DFT results

- TaS2 [R-3m], -0.8% uniaxial strain along [1-100]: DFT-LDA min. optical phonon freq. at Γ (imag. as negative) 225.2 1/cm
- 4H-Ge [P63/mmc], +3.6% biaxial strain in the (11-20) plane, other dimensions held: GGA-PBEsol min. optical phonon freq. at Γ (imag. as negative) 47.80 1/cm